Simulation summary

DD-RSH-CAM with spin-orbit coupling predicts that Ba5O15Ta4 [#164] has a theoretical E_gap of 5.55 eV. In experiments on it, the band gap is 3.9 eV (layered perovskite type, powder). DFT-HSE06 predicts that Na4O12Ti5 [#147] has a theoretical E_gap of 4.22 eV. DFT-HSE06 gives Ba17Cr12PbS36 [#5] a theoretical E_gap of 2.01 eV. DFT-HSE06 predicts that Br12CuLa7 [#148] has a theoretical E_gap of 0.00 eV. DFT-HSE06 predicts that AgGaMgSe3 [#4] has a theoretical E_gap of 2.04 eV. HSEsol gives ScInSe2 [R-3m] a theoretical E_gap of 0.36 eV. r2SCAN+U+rVV10 gives O8TaTi4 [#12] a theoretical E_gap of 0.60 eV. DFT-r2SCAN predicts that ScTiN2 [P4/mmm] has a theoretical E_gap of 0.00 eV.